Within r2SCAN+rVV10, monoclinic C<sub>14</sub>H<sub>10</sub>CdN<sub>12</sub>S<sub>2</sub> in P2<sub>1</sub>/c, #14 is found to have a nearest neighbours (C–H) of 1.08 Å, a nearest neighbours (C–N) of 1.17 Å, a nearest neighbours (N–N) of 1.30 Å, a nearest neighbours (C–S) of 1.63 Å and a nearest neighbours (Cd–N) of 2.31 Å.
NbNiSb in Pnma was studied in r²SCAN, where its nearest neighbours (Ni–Sb) equals 2.46 Å and its nearest neighbours (Nb–Ni) equals 2.82 Å.
SrHfSiO5 in C2/c was studied in r²SCAN, where its nearest neighbours (Si–O) equals 1.64 Å, its nearest neighbours (Hf–O) equals 1.99 Å and its nearest neighbours (Sr–O) equals 2.35 Å.
Within r²SCAN, monoclinic Ba<sub>2</sub>Ag<sub>5</sub>BiS<sub>6</sub> (barium silver bismuth sulfide) in C2/m, #12 is found to have a nearest neighbours (Ag–S) of 2.39 Å, a nearest neighbours (Bi–S) of 2.85 Å and a nearest neighbours (Ba–S) of 3.18 Å.
monoclinic Cs<sub>2</sub>Se<sub>2</sub>TeV in C2/m, #12 was studied in r2SCAN+rVV10, where its nearest neighbours (V–Se) equals 2.27 Å, its nearest neighbours (V–Te) equals 2.50 Å and its nearest neighbours (Cs–Se) equals 3.59 Å.
Within r2SCAN+rVV10, monoclinic Ba<sub>2</sub>PtSb<sub>2</sub> (barium platinum antimonide) in C2/m, #12 is found to have a nearest neighbours (Pt–Sb) of 2.62 Å, a nearest neighbours (Ba–Pt) of 3.45 Å and a nearest neighbours (Ba–Sb) of 3.51 Å.
monoclinic Rb<sub>2</sub>KNpF<sub>6</sub> (rubidium potassium neptunium fluoride) in P2<sub>1</sub>/c, #14 was studied in r2SCAN+U, where its nearest neighbours (Np–F) equals 2.31 Å, its nearest neighbours (K–F) equals 2.62 Å and its nearest neighbours (Rb–F) equals 2.79 Å.
Sb(HF2)F4 in C2/m was studied in r2SCAN+rVV10, where its nearest neighbours (H–F) equals 1.14 Å and its nearest neighbours (Sb–F) equals 1.86 Å.
Within r²SCAN, tetragonal Cr<sub>4</sub>Rh<sub>4</sub>Ir<sub>5</sub> intermetallic in I4/m, #87 is found to have a nearest neighbours (Cr–Ir) of 2.64 Å and a nearest neighbours (Rh–Ir) of 2.67 Å.
Sn6Te5Se in C2/m was studied in r2SCAN+rVV10, where its nearest neighbours (Sn–Se) equals 3.05 Å and its nearest neighbours (Sn–Te) equals 3.13 Å.
monoclinic C<sub>8</sub>H<sub>20</sub>AuF<sub>6</sub>N<sub>4</sub>P in C2/m, #12 was studied in r2SCAN+rVV10, where its nearest neighbours (N–H) equals 1.01 Å, its nearest neighbours (H–C) equals 1.09 Å, its nearest neighbours (N–C) equals 1.33 Å, its nearest neighbours (P–F) equals 1.62 Å and its nearest neighbours (Au–C) equals 2.05 Å.
Within r2SCAN+U, triclinic CoO<sub>8</sub>RbSe<sub>2</sub> in P-1, #2 is found to have a nearest neighbours (Se–O) of 1.62 Å, a nearest neighbours (Co–O) of 1.96 Å and a nearest neighbours (Rb–O) of 3.02 Å.
orthorhombic AgCu<sub>4</sub>F<sub>7</sub> (silver copper fluoride) in Imm2, #44 was studied in r²SCAN, where its nearest neighbours (Cu–F) equals 1.87 Å and its nearest neighbours (Ag–F) equals 2.56 Å.
Within r²SCAN, LaYCu2 in Amm2 is found to have a nearest neighbours (Cu–Cu) of 2.68 Å, a nearest neighbours (Y–Cu) of 2.87 Å and a nearest neighbours (La–Cu) of 2.96 Å.
Within r²SCAN, monoclinic La<sub>2</sub>AgAu intermetallic in P2<sub>1</sub>/m, #11 is found to have a nearest neighbours (Ag–Ag) of 2.97 Å and a nearest neighbours (La–Au) of 3.12 Å.
orthorhombic SrMn<sub>2</sub>O<sub>4</sub> (strontium manganese oxide) in Pmmn, #59 was studied in r2SCAN+U, where its nearest neighbours (Mn–O) equals 1.89 Å and its nearest neighbours (Sr–O) equals 2.40 Å.
tetragonal CaScPt<sub>2</sub> intermetallic in P4/mmm, #123 was studied in r²SCAN, where its nearest neighbours (Sc–Pt) equals 2.79 Å and its nearest neighbours (Ca–Pt) equals 3.08 Å.
Within r2SCAN+rVV10, monoclinic K<sub>3</sub>La<sub>2</sub>PaSe<sub>6</sub> (potassium lanthanum protactinium selenide) in C2/m, #12 is found to have a nearest neighbours (Pa–Se) of 2.93 Å, a nearest neighbours (La–Se) of 3.02 Å and a nearest neighbours (K–Se) of 3.28 Å.
Within r2SCAN+rVV10, rhombohedral indium(III) chloride (InCl<sub>3</sub>) in R-3, #148 is found to have a nearest neighbours (In–Cl) of 2.53 Å.
Within r²SCAN, tetragonal Ti<sub>8</sub>Al intermetallic in I4/mmm, #139 is found to have a nearest neighbours (Ti–Al) of 2.87 Å and a nearest neighbours (Ti–Ti) of 2.87 Å.
Within r2SCAN+U, triclinic Na<sub>2</sub>NiO<sub>8</sub>Se<sub>2</sub> in P-1, #2 is found to have a nearest neighbours (Se–O) of 1.63 Å, a nearest neighbours (Ni–O) of 2.02 Å and a nearest neighbours (Na–O) of 2.32 Å.
barysilite MnO<sub>21</sub>Pb<sub>8</sub>Si<sub>6</sub> was studied in r2SCAN+U, where its nearest neighbours (Si–O) equals 1.62 Å, its nearest neighbours (Pb–O) equals 2.19 Å and its nearest neighbours (Mn–O) equals 2.22 Å.
Within r²SCAN, orthorhombic MgIrPtB (magnesium iridium platinum boride) in Amm2, #38 is found to have a nearest neighbours (Ir–B) of 2.18 Å, a nearest neighbours (Pt–B) of 2.22 Å and a nearest neighbours (Mg–Pt) of 2.78 Å.
Within r2SCAN+rVV10, C30H26N4S4 in P-1 is found to have a nearest neighbours (C–H) of 1.08 Å, a nearest neighbours (C–N) of 1.33 Å, a nearest neighbours (C–C) of 1.38 Å and a nearest neighbours (C–S) of 1.76 Å.